DFT results

* EuOBr (europium oxybromide) [No. 129]: r2SCAN calculated density 6.35 g/cm³, energy relative to the most stable decomposition products -96 meV atom⁻¹, cohesive energy per atom 4.81 eV/atom, N(EF) 0.27 per eV per atom [expt.: density = 6.67 g/cm³]
* S₂Sc₃Se₂ [No. 12], (311̄) facet: r²SCAN+rVV10 work function φ 3.83 eV
* Ge₁₇N₁₈SbZr₃₆ [No. 187]: r2SCAN net magnetic moment μ 0.00 μB/atom
* beta'-Mo₉O₂₆, (102) facet: r2SCAN (remark: perhaps lowered by a distortion) surface energy 0.77 J/m²
* InPdSb [No. 216]: r2SCAN atomic volume 22.6 A^3/atom
* AsGe₃P₂ [No. 12]: r²SCAN+rVV10 modulus of elasticity in shear 26 GPa, elastic modulus 62 GPa
* AgHf₄Pd [No. 123], (103) facet: r2SCAN work function φ 4.03 eV
* half-Heusler PtSnTi [No. 216]: r2SCAN ΔHf -0.94 eV/atom
* Ca35ZrN12Te18 [P1]: r²SCAN+rVV10 (remark: the magnetic order is undecided) largest site-resolved magnetic moment 0.36 μ_B, μ0M 0.00 T, ferromagnetic stabilization energy relative to the lowest competing magnetic order -1 meV per magnetic atom
* Ag₂HgSe₂SnTe₂ [No. 5]: HSE06+D3 net magnetic moment μ 0.00 μB/atom
* WTe2 [Pmn21]: optB86b-vdW net magnetic moment μ 0.00 μB/atom
* La₃Pd₅Si [No. 74]: r²SCAN+rVV10 net magnetic moment μ 0.00 μB/atom
* OS₂Y₂ [No. 14]: DD-RSH-CAM with spin-orbit coupling calculated band gap 4.03 eV
* RhSn₄Sr [No. 140]: r²SCAN+rVV10 atomic volume 26.3 A^3/atom
* C₃₂MgNi₇O₃₂ [No. 146]: r²SCAN+rVV10 ΔHf -0.60 eV/atom
* BaS₃Sn [No. 62]: HSE06+D3 calculated band gap 1.73 eV